Simulation summary

We ran r²SCAN shifted to the HSE06 gap on Ag2RhV2Se6 (space group P-1, No. 2) and found that its n(589 nm) nearly ⊥ ab is 3.29, its refractive index n at 20° from [010] (λ = 589 nm) is 3.83 and its index of refraction at 589 nm along a principal axis tilted 47° from a is 4.23.

We ran r²SCAN shifted to the HSE06 gap on Rb2PtAuO4 (space group Amm2, No. 38) and found that its RI at 589 nm is 1.22.

We ran r²SCAN+U shifted to the HSE06 gap on Sr2VMoO6 (space group Cmme, No. 67) and found that its RI at 589 nm is 1.40.

When K4LaNp3S8 (space group R-3m, No. 166) is calculated with r²SCAN+rVV10 shifted to the HSE06 gap, the real part of the refractive index at 589 nm with the electric field perpendicular to c is 3.00 and the refractive index along the c axis at 589 nm is 2.19.

When Sr3LaV2O8 (space group Amm2, No. 38) is calculated with r²SCAN+U shifted to the HSE06 gap, the RI at 589 nm is 1.44.

We ran r²SCAN+rVV10 shifted to the HSE06 gap on Cs2Np2ZrSe6 (space group C2/m, No. 12) and found that its RI at 589 nm is 2.04.

We ran r²SCAN+rVV10 shifted to the HSE06 gap on TlTcH2Cl8 (space group C2/m, No. 12) and found that its RI at 589 nm is 2.27.

When Ba2Ag2CoO2Se2 (space group I4/mmm, No. 139) is calculated with r²SCAN shifted to the HSE06 gap, the real part of the refractive index at 589 nm with the electric field perpendicular to c is 2.68 and the refractive index along the c axis at 589 nm is 2.93.

When Na3CuCl6 (space group R-3m, No. 166) is calculated with r²SCAN+rVV10 shifted to the HSE06 gap, the RI at 589 nm is 2.15.

When FeO3 (space group C2/m) is calculated with r²SCAN+U+rVV10 shifted to the HSE06 gap, the index of refraction at 589 nm along a principal axis tilted 5° from a is 1.83, the n(589 nm) nearly ⊥ ab is 2.39 and the refractive index n at 6° from [010] (λ = 589 nm) is 2.96.

We ran r²SCAN+rVV10 shifted to the HSE06 gap on K2AgAuCl6 (space group C2/m, No. 12) and found that its RI at 589 nm is 1.48.

When BaRuOF4 (space group Pbcm, No. 57) is calculated with r²SCAN shifted to the HSE06 gap, the RI at 589 nm is 3.77.

We ran r²SCAN+U shifted to the HSE06 gap on Li4V2OF7 (space group Cm, No. 8) and found that its RI at 589 nm is 1.15.

When Cu2TeCl2 (space group P-1) is calculated with r²SCAN+rVV10 shifted to the HSE06 gap, the RI at 589 nm is 2.48.